With r2SCAN ΔSCF on r2SCAN+rVV10 geometries, we obtain for a surface Si atom (bonded to 4 Si; 1.5 Å below the surface's top heavy atom; one of 8 alike) of p(2×2) asymmetric-dimer reconstruction of clean Si(100) a Si 2p3/2 core ionization energy (vacuum-level reference, calibrated using one measured peak) of 104.27 eV, a ΔBE(Si 2p3/2) vs. the substrate peak of 0.03 eV, a Si 2p3/2 CLS in the initial-state approximation, relative to the substrate peak of 0.08 eV and a final-state component of the Si 2p3/2 CLS (referenced to the substrate line) of -0.05 eV.